DFT results

crystal	case	functional	remark	binding energy of the Pd 3d5/2 photoemission line (zero at the Fermi level, calibrated using one measured line) [eV]	Pd 3d5/2 binding energy shift relative to the substrate peak [eV]	Pd 3d5/2 XPS shift due to initial-state effects, measured from the substrate's own peak [eV]	final-state contribution to the Pd 3d5/2 core-level shift relative to the substrate peak [eV]
adsorbate-free Pd(111)	surface Pd atom (bonded to 9 Pd, and to 2 Si of the adsorbate; 0.1 Å above the adsorbate-free surface's top heavy atom) beside reacted Si2H6 (split into 2 × SiH (on Pd) and 4 × H (on Pd)), coverage 0.95 per nm²	r2SCAN ΔSCF on r2SCAN+rVV10 geometries	its lab check passed, but had no case like this; other products may be lower	336.56	1.47	0.91	0.56